Sc8As3Te3Se in R-3m, neutral H interstitial, 30-atom cell | DFT (r2SCAN) | density of states within about 0.4 eV of the Fermi level: 0.535 states/eV per atom